Calculated properties

optB86b-vdW run on Ni5AuPt4 (P4/mmm, No. 123), spins ferromagnetic finished: net spin moment = 0.44 μB per atom
GGA-PBEsol run on HgGeSe (Pmn2_1, No. 31), +1.2% biaxial strain in the (001) plane (remark: doubtful) finished: longest Ge bond length in the first coordination shell = 3.015 Å
HSE06 run on hexagonal strontium nickelate, +1.6% biaxial strain in the (11-20) plane (remark: doubtful) finished: CBM effective mass = 1.29 m0
GGA-PBEsol run on TiHfSr2O6 (I4/m, No. 87), +4.5% shear strain between [001] and [110] (remark: doubtful) finished: hole eff. mass (directional harmonic avg.) = 1.883 m0
LDA run on SbOBr (P4/nmm) finished: CBM effective mass = 0.35 m0
GGA-PBEsol run on Zn2Al2N2SO (Pm) finished: hole eff. mass (directional harmonic avg.) = 0.526 m0, Voigt–Reuss–Hill shear modulus = 43.58 GPa, Young's modulus E in the Hill approximation = 117.1 GPa, ν_VRH = 0.344, polycrystalline longitudinal elastic wave velocity vl = 6.591 km s⁻¹
GGA-PBEsol run on SnPb2SrTe3S (Pm, No. 6), -1% uniaxial strain along [100] finished: total energy per atom referenced to zero strain = 0.359 meV atom⁻¹, uniaxial stress (tension positive) = -0.344 GPa
r²SCAN run on Al3V4 (I4/mmm, No. 139) finished: volume per atom = 14.2 Å³/atom
HSE06 run on silicon ditelluride (SiTe2) (Pa-3, No. 205), -1.6% uniaxial strain along [111] finished: electronic density of states near the Fermi level (within about 0.4 eV) = 0.466 states/eV per atom
LDA run on CrB3 (R-3m, No. 166), on the lattice of MoB3 (remark: doubtful: the average over energy may be far from the value at the Fermi level itself, and can even change the other way) finished: electronic density of states near the Fermi level (within about 0.2 eV) = 0.392 states/eV per atom
GGA-PBEsol run on Ba2MoO5 (I4mm) finished: CBM effective mass = 2.14 m0
r²SCAN run on Ag2MgGeSe4 (I-42m, No. 121) finished: formation enthalpy = -0.53 eV per atom